Simulation summary

Task: estimate the rev-vdW-DF2//r2SCAN+rVV10 result for O3 on clean GaAs(110) (coverage 0.74 per nm², reacted: split into O2 (on As and Ga) and O (on Ga), 1 O-O bond opened) (remark: the same calculation in r2SCAN+rVV10 missed its lab check; other products may be lower).
Answer: adsorption energy of the reacted state relative to the gas-phase molecule (negative if exothermic) -4.62 eV

Q: What does vdW-DF2 give for F2 adsorbed on the bare (110) facet of Mo (coverage 0.89 per nm², reacted: split into 2 × F (on Mo), 1 F-F bond opened) (remark: the same calculation in r2SCAN+rVV10 missed its lab check)?
A: The adsorption energy of the reacted state relative to the gas-phase molecule (negative if exothermic) is -8.10 eV.

Task: estimate the rev-vdW-DF2//r2SCAN+rVV10 result for atomic H adsorbed on α-cristobalite SiO2(101) with 4.9 Si-H per nm² (coverage 0.61 per nm², reacted: H2 (with H from the surface, unbound)) (remark: not checked against measurements; other products may be lower).
Answer: adsorption energy of the reacted state relative to the gas-phase molecule (negative if exothermic) -0.59 eV

Q: What does RPBE give for Br2 adsorbed on the bare (111) facet of Cu (coverage 1.14 per nm², reacted: split into 2 × Br (on Cu), 1 Br-Br bond opened) (remark: the same calculation in r2SCAN+rVV10 missed its lab check)?
A: The adsorption energy of the reacted state relative to the gas-phase molecule (negative if exothermic) is -2.95 eV.

Task: estimate the vdW-DF2 result for AlH3(NMe3) adsorbed on Ru(0001), with a quarter layer of O in hcp hollows (2×2) (coverage 0.99 per nm², reacted: split into AlC3H11N (on O and Ru) and H (on Ru), 1 Al-H bond opened) (remark: not checked against measurements; other products may be lower).
Answer: adsorption energy of the reacted state relative to the gas-phase molecule (negative if exothermic) -2.55 eV

Q: What does r2SCAN+rVV10 give for trisilylamine adsorbed on bare rutile SnO2(110) (coverage 0.78 per nm², reacted: split into Si3NH8 (on O) and H (on O), 1 Si-H bond opened) (remark: not checked against measurements; electrons probably enter the slab's conduction band, so it's sensitive to the cell and method; depends on the slab's thickness; other products may be lower)?
A: The adsorption energy of the reacted state relative to the gas-phase molecule (negative if exothermic) is -3.75 eV.

Q: What does RPBE-D3//r2SCAN+rVV10 give for CF on an unpassivated Si(100) wafer surface, p(2×2) with buckled dimers (coverage 0.85 per nm², reacted: split into C (on Si) and F (on Si), 1 C-F bond opened) (remark: the same calculation in r2SCAN+rVV10 missed its lab check; other products may be lower)?
A: The adsorption energy of the reacted state relative to the gas-phase molecule (negative if exothermic) is -5.20 eV.

Q: What does r2SCAN+rVV10 give for Br2 on clean TiN(100) (coverage 0.86 per nm², reacted: split into 2 × Br (on Ti), 1 Br-Br bond opened) (remark: this method missed its lab check)?
A: The adsorption energy of the reacted state relative to the gas-phase molecule (negative if exothermic) is -5.03 eV.